Calculated properties

- monoclinic In2Ga4SeS5 (Cm), free-standing 2D crystal, 1-layer slab: PBEsol+D3(BJ) (remark: doubtful) electron affinity 4.22 eV